DFT results

rev-vdW-DF2 gives the surface reaction CH3CH2OH_ads → CH3CHOH_ads + H_ads on Rh(111) with 9.9 × 10¹⁴ cm⁻² of preadsorbed F (in-plane cell area 1.01 nm²) a C-H bond length in the transition state (breaking bond) of 1.81 angstrom, a ν_imag of the transition state (magnitude, slab frozen) of 498 1/cm, a net Bader charge of the adsorbate at the transition state of 0.49 e and a ZPE(TS) − ZPE(reactant state) of -0.16 eV.